Computed values

diffusion of the Al self-interstitial along the coincidence interface of Al3Sc(111) with two sheets of graphene, matched at 3:16 surface cells, rotated by 30°, graphene strained by 1.8% and 1.8%
functional: RPBE+D4
remark: the same calculation in r2SCAN missed its lab check; an idealized interface; its dispersion energy is unsure
segregation energy relative to the same defect in bulk Al<sub>3</sub>Sc (negative = favourable): -2.71 eV

diffusion of the Al vacancy along the coincidence interface of Al3Sc(111) with O-terminated α-quartz SiO2(0001), periodic interface cell with 3:4 surface cells, 30° between the lattices, SiO<sub>2</sub> strain 1.7% × 1.7%
functional: DFT (PBEsol)
remark: the same calculation in r2SCAN missed its lab check; an idealized interface; a lower structure may exist
segregation energy relative to the same defect in bulk Al<sub>3</sub>Sc (negative = favourable): -1.68 eV

diffusion of the Al vacancy along the coincidence interface of Al3Sc(111) with Ti-terminated TiN(111), periodic interface cell with 1:4 surface cells, 0° between the lattices, TiN strain -3.4% × -3.4%
functional: r2SCAN meta-GGA
remark: this method missed its lab check; an idealized interface
segregation energy relative to the same defect in bulk Al<sub>3</sub>Sc (negative = favourable): 0.14 eV

diffusion of the Sc vacancy along the Σ11 (113)[1-10] symmetric tilt grain boundary in L12 Al3Sc
functional: RPBE
remark: not checked against measurements
segregation energy relative to the same defect in bulk Al<sub>3</sub>Sc (negative = favourable): -0.50 eV

diffusion of the Sc vacancy along the coincidence interface of Al3Sc(111) with Ru(0001), surface cell ratio 3:13, misorientation 16.1°, Ru strain ε1 = 2.7%, ε2 = 2.7%
functional: RPBE
remark: the same calculation in r2SCAN missed its lab check; an idealized interface
segregation energy relative to the same defect in bulk Al<sub>3</sub>Sc (negative = favourable): -0.74 eV